Relaxed structures from a DFT study of an adlayer of PtCp on Pt(111)

They can include metastable forms and reference structures, such as a clean host or a free molecule. Learned potentials proposed many of the starting structures, and made any amorphous part.

A slab (C40H40Pt108), relaxed in rev-vdW-DF2 with the first 50 atoms held:
188
Lattice="13.9799 0 0 -6.99 12.107 0 0 0 27.5" pbc="T T F"
Pt 0 0 6
Pt 2.796 0 6
Pt 5.592 0 6
Pt 8.388 0 6
Pt 11.184 0 6
Pt -1.398 2.421 6
Pt 1.398 2.421 6
Pt 4.194 2.421 6
Pt 6.99 2.421 6
Pt 9.786 2.421 6
Pt -2.796 4.843 6
Pt 0 4.843 6
Pt 2.796 4.843 6
Pt 5.592 4.843 6
Pt 8.388 4.843 6
Pt -4.194 7.264 6
Pt -1.398 7.264 6
Pt 1.398 7.264 6
Pt 4.194 7.264 6
Pt 6.99 7.264 6
Pt -5.592 9.686 6
Pt -2.796 9.686 6
Pt 0 9.686 6
Pt 2.796 9.686 6
Pt 5.592 9.686 6
Pt 0 1.614 8.283
Pt 2.796 1.614 8.283
Pt 5.592 1.614 8.283
Pt 8.388 1.614 8.283
Pt 11.184 1.614 8.283
Pt -1.398 4.036 8.283
Pt 1.398 4.036 8.283
Pt 4.194 4.036 8.283
Pt 6.99 4.036 8.283
Pt 9.786 4.036 8.283
Pt -2.796 6.457 8.283
Pt 0 6.457 8.283
Pt 2.796 6.457 8.283
Pt 5.592 6.457 8.283
Pt 8.388 6.457 8.283
Pt -4.194 8.878 8.283
Pt -1.398 8.878 8.283
Pt 1.398 8.878 8.283
Pt 4.194 8.878 8.283
Pt 6.99 8.878 8.283
Pt -5.592 11.3 8.283
Pt -2.796 11.3 8.283
Pt 0 11.3 8.283
Pt 2.796 11.3 8.283
Pt 5.592 11.3 8.283
Pt 1.409 0.768 10.544
Pt 7.006 0.828 10.53
Pt 12.577 0.8 10.541
Pt -0.007 3.227 10.535
Pt 2.791 3.222 10.522
Pt 8.414 3.233 10.543
Pt 8.393 8.022 10.548
Pt -1.4 10.473 10.537
Pt 1.384 10.477 10.531
Pt 4.192 10.474 10.534
Pt 4.183 0.822 10.566
Pt 9.801 0.788 10.558
Pt 5.625 3.231 10.551
Pt 11.209 3.228 10.552
Pt 6.997 5.649 10.591
Pt -1.365 5.683 10.59
Pt 1.405 5.651 10.623
Pt 4.207 5.653 10.555
Pt 9.844 5.653 10.589
Pt 2.795 8.035 10.568
Pt 5.594 8.033 10.62
Pt -2.767 8.065 10.566
Pt -4.173 10.487 10.563
Pt 6.975 10.452 10.551
Pt 0.044 8.05 10.653
Pt 5.547 0.072 12.754
Pt 8.464 0.064 12.814
Pt 1.449 2.417 12.756
Pt 4.233 2.416 12.847
Pt 9.824 2.419 12.843
Pt 2.851 4.782 12.831
Pt 8.449 4.843 12.843
Pt 2.793 9.676 12.758
Pt 8.333 9.659 12.775
Pt -0.037 9.776 12.83
Pt 6.973 11.998 12.8
Pt 12.558 2.313 12.86
Pt 7.074 2.435 12.921
Pt -2.769 4.822 12.894
Pt 0.045 4.811 12.878
Pt 5.643 4.843 12.875
Pt -4.158 7.231 12.919
Pt 5.58 9.621 12.891
Pt -2.816 9.709 12.862
Pt 4.203 12.067 12.932
Pt 4.183 7.249 12.983
Pt 7.039 7.211 13.018
Pt -1.379 7.255 12.959
Pt -4.215 12.097 12.986
Pt 1.417 7.176 13.145
Pt 0.127 1.456 14.865
Pt -4.254 8.992 14.93
Pt -0.049 11.518 14.896
C 7.144 2.459 15.019
Pt -1.197 3.853 14.971
Pt 4.244 4.024 14.97
C 3.672 7.101 15.013
Pt 1.296 9.269 15.037
Pt 4.049 10.161 14.995
C 2.916 0.131 15.082
H 3.989 0.366 15.124
H 6.589 3.412 15.112
C 2.22 6.695 15.094
C 7.126 7.274 15.115
Pt -1.403 9.087 15.125
H 2.029 5.613 15.152
H 4.336 6.253 15.286
H 6.041 7.259 15.29
H 9.239 3.166 15.481
C 2.063 1.231 15.641
C 6.392 1.333 15.636
H 2.453 2.251 15.594
H 5.308 1.385 15.665
C 8.45 2.449 15.702
H 7.583 5.12 15.658
C 7.737 8.514 15.682
H 7.179 9.447 15.659
H 10.309 5.157 15.819
C 7.805 6.17 15.831
H -1.409 6.609 15.846
C 3.861 8.279 15.942
C -4.388 11.042 15.918
H 6.2 11.335 15.958
H 10.825 0.428 16.154
C 1.609 7.518 16.152
C -2.735 4.83 16.261
C -1.519 5.608 16.269
H -3.528 10.422 16.262
C 7.212 0.737 16.647
H 4.756 8.24 16.571
C 2.58 8.441 16.645
C 5.386 10.961 16.584
C 1.299 0.68 16.727
C 8.473 1.47 16.654
H 0.703 7.247 16.692
C 8.66 8.126 16.702
C 8.661 6.672 16.767
C 4.137 11.68 16.758
C 11.51 3.58 16.905
C -0.505 4.825 16.904
C -5.361 11.41 16.861
H 4.199 2.234 17.047
C 4.105 3.319 17.025
H 10.811 2.765 17.058
H 6.264 3.972 17.106
H 0.527 5.118 17.061
C 5.212 4.239 17.166
C -1.091 3.571 17.282
C -1.46 9.393 17.258
H -2.057 10.322 17.292
H 9.279 1.275 17.355
H 6.826 0.205 17.519
H 0.814 1.239 17.528
C 2.939 4.007 17.528
H 9.237 6.095 17.49
H -5.016 8.747 17.547
H 1.942 3.573 17.562
H 2.497 8.991 17.578
H -3.046 7.817 17.662
H -5.752 10.779 17.657
H -0.592 2.76 17.804
C 4.709 5.427 17.761
C 5.575 10.174 17.783
H 0.544 10.354 17.763
C -2.063 8.207 17.898
C -0.151 9.539 17.942
C 3.324 5.276 17.982
H 5.303 6.312 17.988
H 6.405 9.497 17.98
C 3.589 11.289 18.002
H 2.663 6.036 18.396
H 2.632 11.601 18.416
C 4.484 10.376 18.62
C -1.178 7.684 18.804
C 0.001 8.522 18.844
H -1.338 6.794 19.413
H 0.859 8.366 19.5
H 4.318 9.883 19.578

A slab (C45H45Pt109), relaxed in rev-vdW-DF2 with the first 50 atoms held:
199
Lattice="13.9799 0 0 -6.99 12.107 0 0 0 27.5" pbc="T T F"
Pt 0 0 6
Pt 2.796 0 6
Pt 5.592 0 6
Pt 8.388 0 6
Pt 11.184 0 6
Pt -1.398 2.421 6
Pt 1.398 2.421 6
Pt 4.194 2.421 6
Pt 6.99 2.421 6
Pt 9.786 2.421 6
Pt -2.796 4.843 6
Pt 0 4.843 6
Pt 2.796 4.843 6
Pt 5.592 4.843 6
Pt 8.388 4.843 6
Pt -4.194 7.264 6
Pt -1.398 7.264 6
Pt 1.398 7.264 6
Pt 4.194 7.264 6
Pt 6.99 7.264 6
Pt -5.592 9.686 6
Pt -2.796 9.686 6
Pt 0 9.686 6
Pt 2.796 9.686 6
Pt 5.592 9.686 6
Pt 0 1.614 8.283
Pt 2.796 1.614 8.283
Pt 5.592 1.614 8.283
Pt 8.388 1.614 8.283
Pt 11.184 1.614 8.283
Pt -1.398 4.036 8.283
Pt 1.398 4.036 8.283
Pt 4.194 4.036 8.283
Pt 6.99 4.036 8.283
Pt 9.786 4.036 8.283
Pt -2.796 6.457 8.283
Pt 0 6.457 8.283
Pt 2.796 6.457 8.283
Pt 5.592 6.457 8.283
Pt 8.388 6.457 8.283
Pt -4.194 8.878 8.283
Pt -1.398 8.878 8.283
Pt 1.398 8.878 8.283
Pt 4.194 8.878 8.283
Pt 6.99 8.878 8.283
Pt -5.592 11.3 8.283
Pt -2.796 11.3 8.283
Pt 0 11.3 8.283
Pt 2.796 11.3 8.283
Pt 5.592 11.3 8.283
Pt 4.18 0.808 10.544
Pt 6.983 0.801 10.518
Pt 9.814 0.822 10.536
Pt 0.001 3.228 10.536
Pt 5.594 3.235 10.541
Pt 6.996 5.649 10.522
Pt 5.599 8.06 10.548
Pt 8.422 8.073 10.539
Pt 1.42 10.481 10.516
Pt 4.226 10.484 10.53
Pt 1.397 0.78 10.576
Pt 12.613 0.808 10.554
Pt 2.816 3.243 10.563
Pt 8.4 3.242 10.584
Pt 11.177 3.233 10.602
Pt -1.389 5.623 10.589
Pt 1.392 5.64 10.605
Pt 9.801 5.639 10.561
Pt 4.167 5.667 10.588
Pt -2.768 8.044 10.572
Pt -0.02 8.038 10.565
Pt 2.772 8.052 10.556
Pt -4.196 10.498 10.559
Pt -1.418 10.482 10.566
Pt 7.001 10.478 10.619
Pt 1.434 12.075 12.738
Pt 11.231 0.014 12.824
Pt 1.428 2.404 12.773
Pt 6.957 2.456 12.826
Pt 5.579 4.849 12.822
Pt -4.167 7.252 12.816
Pt 6.931 7.293 12.779
Pt -0.042 9.702 12.784
Pt 2.854 9.717 12.784
Pt 2.82 0.042 12.948
Pt 12.552 2.404 12.882
Pt 4.191 2.464 12.869
Pt -0.027 4.784 12.921
Pt 8.345 4.833 12.886
Pt 11.155 4.773 12.929
Pt 1.387 7.244 12.905
Pt 4.179 7.234 12.892
Pt -5.601 9.727 12.883
Pt -2.792 9.718 12.868
Pt 5.615 9.673 12.914
Pt -1.427 12.09 12.856
Pt -0.006 0.019 13.002
Pt 9.729 2.399 12.965
Pt 2.772 4.853 12.993
Pt -1.393 7.24 12.961
Pt 7.093 0.693 14.874
Pt 8.277 6.639 14.927
Pt 1.409 9.229 14.897
C 9.718 2.127 15.034
Pt 0.015 3.049 14.998
Pt -4.141 8.834 15.002
Pt 4.057 8.834 15.028
Pt 4.521 1.167 15.122
H 10.818 2.142 15.131
C 2.667 4.763 15.064
Pt -2.905 6.367 15.101
C 6.716 12.058 15.078
Pt -0.06 6.311 15.182
H 5.567 6.4 15.185
H 4.64 11.195 15.236
H 3.752 4.764 15.292
H -1.213 9.298 15.264
H 7.208 11.089 15.261
H -4.823 11.391 15.41
H 2.617 11.997 15.428
C 9.105 0.851 15.544
H 2.602 2.583 15.544
C 5.302 12.026 15.493
C 2.045 3.522 15.61
H 9.257 4.228 15.65
C 9.089 3.176 15.849
C 1.981 5.874 15.797
C 0.324 1.086 15.859
C 6.352 6.337 15.941
H 2.484 6.837 15.884
H -2.376 10.687 15.902
C -0.431 9.03 15.969
H 1.377 1.056 16.146
C -4.586 10.639 16.163
H 6.85 8.514 16.26
C -3.223 10.255 16.432
C 12.062 0.874 16.46
C 7.044 7.474 16.519
H 11.703 3.658 16.627
H 0.322 11.024 16.571
C 8.274 1.187 16.667
C -0.707 1.583 16.719
C 1.147 3.859 16.666
H 6.106 4.251 16.666
C -0.517 7.766 16.723
C 0.386 9.942 16.705
C 8.32 2.63 16.83
C 6.507 5.243 16.846
C 1.094 5.319 16.772
H 5.948 2.29 16.897
H -1.54 7.402 16.907
H 11.144 1.032 17.022
H 9.65 5.386 16.979
C 4.96 1.853 17.083
C 10.712 5.645 17.09
H 2.656 8.387 17.106
C 3.697 8.742 17.119
C -2.361 4.5 17.307
H 3.301 10.97 17.269
H 3.812 3.785 17.424
C -5.351 10.362 17.357
H 8.019 0.515 17.489
H 0.998 3.236 17.545
H 7.557 10.521 17.484
H -0.561 2.162 17.626
H 7.817 3.163 17.63
C 3.871 10.115 17.621
C 3.976 2.751 17.716
H 0.835 5.782 17.717
C 7.577 7.025 17.779
C -3.184 9.742 17.766
H -1.396 11.889 17.785
C 4.931 0.633 17.91
H 4.644 6.837 17.916
C 7.244 5.677 17.964
C 4.569 7.921 17.971
C 0.238 8.02 17.964
C 0.738 9.289 17.963
C -3.078 6.495 18.281
H -2.292 9.382 18.277
C -4.482 9.832 18.314
C -1.701 4.677 18.495
H -3.642 7.399 18.476
H 8.149 7.644 18.462
C 4.797 10.105 18.635
C 3.39 2.098 18.768
H 7.546 5.068 18.816
H 0.324 7.327 18.8
H 1.318 9.749 18.763
C 3.974 0.781 18.884
H -0.969 4.001 18.939
C 5.205 8.741 18.872
C -2.161 5.906 19.107
H 5.143 10.974 19.196
H -4.766 9.515 19.319
H 2.636 2.509 19.44
H 3.712 0.043 19.64
H 5.89 8.416 19.655
H -1.841 6.28 20.08

A slab (C45H45Pt109), relaxed in rev-vdW-DF2 with the first 50 atoms held:
199
Lattice="13.9799 0 0 -6.99 12.107 0 0 0 27.5" pbc="T T F"
Pt 0 0 6
Pt 2.796 0 6
Pt 5.592 0 6
Pt 8.388 0 6
Pt 11.184 0 6
Pt -1.398 2.421 6
Pt 1.398 2.421 6
Pt 4.194 2.421 6
Pt 6.99 2.421 6
Pt 9.786 2.421 6
Pt -2.796 4.843 6
Pt 0 4.843 6
Pt 2.796 4.843 6
Pt 5.592 4.843 6
Pt 8.388 4.843 6
Pt -4.194 7.264 6
Pt -1.398 7.264 6
Pt 1.398 7.264 6
Pt 4.194 7.264 6
Pt 6.99 7.264 6
Pt -5.592 9.686 6
Pt -2.796 9.686 6
Pt 0 9.686 6
Pt 2.796 9.686 6
Pt 5.592 9.686 6
Pt 0 1.614 8.283
Pt 2.796 1.614 8.283
Pt 5.592 1.614 8.283
Pt 8.388 1.614 8.283
Pt 11.184 1.614 8.283
Pt -1.398 4.036 8.283
Pt 1.398 4.036 8.283
Pt 4.194 4.036 8.283
Pt 6.99 4.036 8.283
Pt 9.786 4.036 8.283
Pt -2.796 6.457 8.283
Pt 0 6.457 8.283
Pt 2.796 6.457 8.283
Pt 5.592 6.457 8.283
Pt 8.388 6.457 8.283
Pt -4.194 8.878 8.283
Pt -1.398 8.878 8.283
Pt 1.398 8.878 8.283
Pt 4.194 8.878 8.283
Pt 6.99 8.878 8.283
Pt -5.592 11.3 8.283
Pt -2.796 11.3 8.283
Pt 0 11.3 8.283
Pt 2.796 11.3 8.283
Pt 5.592 11.3 8.283
Pt 4.182 0.808 10.535
Pt 6.992 0.81 10.517
Pt 9.817 0.829 10.542
Pt 0.002 3.228 10.542
Pt 5.6 3.232 10.536
Pt 7.011 5.644 10.527
Pt 2.768 8.06 10.541
Pt 5.609 8.059 10.535
Pt 8.428 8.071 10.547
Pt 1.42 10.496 10.512
Pt 4.233 10.49 10.523
Pt 1.397 0.779 10.576
Pt 12.616 0.81 10.556
Pt 2.814 3.245 10.554
Pt 11.184 3.23 10.614
Pt 8.416 3.25 10.601
Pt -1.383 5.62 10.594
Pt 1.393 5.64 10.606
Pt 9.813 5.642 10.569
Pt 4.169 5.665 10.574
Pt -2.774 8.036 10.59
Pt -0.023 8.041 10.561
Pt -4.193 10.496 10.558
Pt -1.416 10.481 10.559
Pt 7.009 10.477 10.621
Pt 11.235 0.013 12.823
Pt 1.448 2.399 12.771
Pt 6.975 2.469 12.826
Pt 5.597 4.855 12.801
Pt 4.181 7.241 12.837
Pt 6.964 7.28 12.779
Pt -0.026 9.713 12.775
Pt 2.861 9.729 12.763
Pt -1.41 12.099 12.834
Pt 1.434 12.089 12.758
Pt 2.823 0.036 12.934
Pt 12.572 2.397 12.902
Pt 4.205 2.473 12.854
Pt -0.01 4.777 12.935
Pt 8.39 4.825 12.913
Pt 11.175 4.761 12.929
Pt -4.17 7.27 12.851
Pt 1.398 7.257 12.892
Pt -5.588 9.724 12.901
Pt -2.774 9.728 12.864
Pt 5.625 9.668 12.9
Pt -0.004 0.01 13.005
Pt 9.748 2.383 13.006
Pt 2.786 4.854 12.995
Pt -1.38 7.248 12.956
Pt 7.048 0.749 14.887
Pt 1.438 9.273 14.892
Pt 0.073 3.023 14.999
Pt 8.396 6.51 15.023
H 5.378 6.757 14.971
Pt 4.045 8.84 15.006
Pt -4.048 8.867 15.011
Pt 4.446 1.066 15.068
C 9.751 2.058 15.082
C 2.706 4.787 15.073
Pt -2.847 6.341 15.098
Pt -0.017 6.377 15.143
C 6.738 12.028 15.081
H 10.849 2.007 15.157
H 7.245 11.064 15.248
H 3.791 4.804 15.303
H -1.188 9.348 15.284
H 4.647 11.178 15.271
H -4.795 11.357 15.455
H 2.526 11.946 15.524
C 5.334 11.989 15.539
C 9.058 0.827 15.596
H 2.687 2.618 15.633
C 2.108 3.548 15.655
H 9.456 4.176 15.678
C 6.21 6.692 15.67
C 2.005 5.905 15.78
H 2.483 6.883 15.846
C 0.366 1.051 15.854
C 9.189 3.149 15.884
H 6.438 4.482 15.91
H 6.791 8.835 15.972
C -0.393 9.084 15.975
H -2.325 10.733 15.976
H 1.426 1.025 16.112
C 6.753 5.479 16.203
C 6.951 7.789 16.212
C -4.543 10.611 16.207
C 12.122 0.826 16.521
C -3.165 10.3 16.518
H 0.352 11.081 16.571
C 8.204 1.23 16.684
C -0.636 1.533 16.75
H -1.891 3.653 16.72
C 1.175 3.9 16.666
C 1.109 5.36 16.747
C -0.447 7.816 16.722
C 0.438 10 16.691
C 8.337 2.669 16.831
H -1.458 7.443 16.938
H 9.999 5.192 17.001
H 11.211 0.984 17.097
H 5.834 3.207 17.101
C -2.97 5.597 17.094
C 3.946 8.588 17.117
C 4.534 1.364 17.172
C 7.744 5.837 17.163
C 7.885 7.257 17.154
H 2.857 8.777 17.175
H 5.313 0.6 17.355
C -2.032 4.498 17.388
H 3.87 6.325 17.448
C -5.314 10.335 17.402
H 7.9 0.593 17.517
C 4.937 2.748 17.487
H 0.995 3.295 17.549
H 7.589 10.46 17.513
H 7.823 3.227 17.608
H -0.456 2.106 17.655
H 0.831 5.828 17.681
C 4.297 7.284 17.733
H 4.677 10.65 17.746
H 8.302 5.165 17.806
H 8.556 7.841 17.772
C 0.354 8.066 17.937
C 0.848 9.338 17.925
C 4.726 9.574 17.891
C -3.121 9.829 17.859
C 3.309 1.153 17.973
H 2.773 0.215 18.057
C -2.896 6.47 18.289
C 4.036 3.3 18.354
H -3.474 7.377 18.434
H -2.224 9.522 18.394
C -4.439 9.866 18.383
C -1.483 4.693 18.624
C 3.039 2.296 18.673
H 1.448 9.799 18.711
H 4.068 4.311 18.763
H 0.479 7.37 18.765
C 5.173 7.5 18.761
C 5.452 8.918 18.85
H -0.78 4.035 19.138
C -2.025 5.918 19.185
H 2.226 2.427 19.39
H 5.599 6.734 19.412
H -4.725 9.561 19.391
H 6.109 9.383 19.586
H -1.788 6.311 20.174

A slab (C50H50Pt110), relaxed in rev-vdW-DF2 with the first 50 atoms held:
210
Lattice="13.9799 0 0 -6.99 12.107 0 0 0 27.5" pbc="T T F"
Pt 0 0 6
Pt 2.796 0 6
Pt 5.592 0 6
Pt 8.388 0 6
Pt 11.184 0 6
Pt -1.398 2.421 6
Pt 1.398 2.421 6
Pt 4.194 2.421 6
Pt 6.99 2.421 6
Pt 9.786 2.421 6
Pt -2.796 4.843 6
Pt 0 4.843 6
Pt 2.796 4.843 6
Pt 5.592 4.843 6
Pt 8.388 4.843 6
Pt -4.194 7.264 6
Pt -1.398 7.264 6
Pt 1.398 7.264 6
Pt 4.194 7.264 6
Pt 6.99 7.264 6
Pt -5.592 9.686 6
Pt -2.796 9.686 6
Pt 0 9.686 6
Pt 2.796 9.686 6
Pt 5.592 9.686 6
Pt 0 1.614 8.283
Pt 2.796 1.614 8.283
Pt 5.592 1.614 8.283
Pt 8.388 1.614 8.283
Pt 11.184 1.614 8.283
Pt -1.398 4.036 8.283
Pt 1.398 4.036 8.283
Pt 4.194 4.036 8.283
Pt 6.99 4.036 8.283
Pt 9.786 4.036 8.283
Pt -2.796 6.457 8.283
Pt 0 6.457 8.283
Pt 2.796 6.457 8.283
Pt 5.592 6.457 8.283
Pt 8.388 6.457 8.283
Pt -4.194 8.878 8.283
Pt -1.398 8.878 8.283
Pt 1.398 8.878 8.283
Pt 4.194 8.878 8.283
Pt 6.99 8.878 8.283
Pt -5.592 11.3 8.283
Pt -2.796 11.3 8.283
Pt 0 11.3 8.283
Pt 2.796 11.3 8.283
Pt 5.592 11.3 8.283
Pt 4.221 0.804 10.544
Pt 12.591 0.805 10.547
Pt 0.028 3.225 10.544
Pt 8.397 3.226 10.547
Pt 4.203 5.648 10.547
Pt 9.814 5.647 10.544
Pt 0.009 8.069 10.547
Pt 5.62 8.068 10.544
Pt -4.185 10.491 10.547
Pt 1.426 10.49 10.544
Pt 1.394 0.79 10.564
Pt 7.005 0.785 10.563
Pt 9.782 0.809 10.574
Pt 2.811 3.206 10.563
Pt 5.588 3.231 10.574
Pt 11.18 3.211 10.564
Pt -1.383 5.628 10.563
Pt 6.986 5.633 10.564
Pt 1.394 5.652 10.575
Pt 8.403 8.049 10.563
Pt -2.8 8.074 10.574
Pt 2.792 8.054 10.564
Pt -1.402 10.476 10.564
Pt 4.209 10.47 10.563
Pt 6.986 10.495 10.574
Pt 2.76 0.027 12.813
Pt 11.169 0.022 12.822
Pt 6.975 2.444 12.822
Pt 12.546 2.448 12.813
Pt 2.781 4.865 12.823
Pt 8.353 4.87 12.813
Pt -1.413 7.287 12.822
Pt 4.158 7.291 12.813
Pt -0.036 9.713 12.813
Pt 8.373 9.708 12.823
Pt 5.634 0.003 12.877
Pt 13.936 0.032 12.947
Pt 1.439 2.424 12.877
Pt 4.215 2.417 12.932
Pt 9.743 2.454 12.945
Pt -2.754 4.846 12.876
Pt 0.021 4.838 12.933
Pt 5.549 4.875 12.946
Pt -4.172 7.26 12.932
Pt 1.355 7.296 12.947
Pt 7.032 7.267 12.877
Pt -2.839 9.719 12.946
Pt 2.838 9.688 12.877
Pt 5.613 9.68 12.933
Pt 1.419 12.102 12.932
H 11.449 0.339 14.622
H 7.258 2.765 14.623
H 3.065 5.188 14.623
H -1.132 7.605 14.623
H -5.323 10.031 14.623
Pt 4.197 0.647 14.999
C 9.477 2.414 15.01
Pt 0.001 3.064 14.999
C 5.283 4.834 15.011
Pt 9.79 5.489 14.998
C 1.087 7.256 15.011
Pt 5.596 7.907 14.999
C -3.104 9.68 15.01
Pt 1.4 10.33 14.999
C 6.678 12.097 15.011
H 9.945 1.452 15.264
H 5.75 3.871 15.264
H 1.555 6.293 15.265
H -2.637 8.718 15.264
H 7.146 11.134 15.265
Pt 7.089 0.575 15.382
Pt 2.892 2.997 15.381
Pt -1.299 5.415 15.383
Pt 8.488 7.84 15.381
Pt 4.291 10.255 15.383
C 12.221 -0.001 15.485
C 8.03 2.425 15.485
C 3.836 4.846 15.486
C -0.359 7.266 15.486
C -4.551 9.691 15.486
C 0.341 1.108 15.756
C 10.131 3.532 15.755
C 5.938 5.951 15.755
C 1.74 8.374 15.755
C -2.451 10.798 15.755
H 1.405 1.011 15.987
H 11.195 3.435 15.984
H 7.002 5.854 15.984
H 2.805 8.276 15.986
H -1.387 10.701 15.985
C 12.125 0.979 16.513
C 7.936 3.405 16.514
C 3.743 5.825 16.515
C -0.455 8.246 16.514
C -4.646 10.671 16.514
C -0.625 1.663 16.675
C 9.167 4.088 16.675
C 4.974 6.507 16.676
C 0.776 8.93 16.675
C -3.415 11.354 16.675
H 11.218 1.207 17.073
H 7.03 3.635 17.074
H 2.837 6.056 17.075
H -1.362 8.476 17.073
H -5.552 10.901 17.074
C 7.101 0.594 17.511
H -0.415 2.306 17.531
C 2.904 3.016 17.511
H 9.379 4.73 17.532
C -1.288 5.434 17.512
H 5.187 7.149 17.533
C 8.502 7.859 17.511
H 0.987 9.572 17.532
C 4.302 10.275 17.512
H -3.204 11.996 17.532
H 6.431 1.469 17.615
H 2.238 3.895 17.616
H -1.959 6.309 17.616
H 7.833 8.734 17.616
H 3.634 11.151 17.617
H 9.142 1.592 17.776
H 4.95 4.003 17.772
H 0.751 6.435 17.778
H -3.437 8.856 17.773
H 6.345 11.268 17.774
C 8.457 0.81 18.091
C 4.261 3.224 18.089
C 0.067 5.652 18.093
C -4.121 8.073 18.089
C 5.659 10.487 18.09
H 1.365 1.467 18.204
H 11.162 3.875 18.203
H 6.971 6.302 18.203
H 2.768 8.721 18.204
H -1.42 11.145 18.203
C 2.365 1.879 18.3
C -1.82 4.293 18.302
C 7.97 6.718 18.3
C 3.767 9.135 18.301
C -0.422 11.561 18.301
C 4.468 2.334 19.099
C 0.277 4.764 19.105
C -3.91 7.184 19.099
C 5.868 9.597 19.1
C 1.677 12.028 19.102
C 3.28 1.507 19.239
C -0.905 3.928 19.242
C 8.886 6.351 19.239
C 4.683 8.766 19.24
C 0.494 11.194 19.241
H 5.363 2.252 19.716
H 1.171 4.688 19.724
H -3.015 7.106 19.716
H 6.763 9.518 19.718
H 2.571 11.951 19.721
H 3.145 0.73 19.993
H -1.036 3.15 19.995
H 8.755 5.572 19.991
H 4.55 7.987 19.992
H 0.362 10.416 19.994
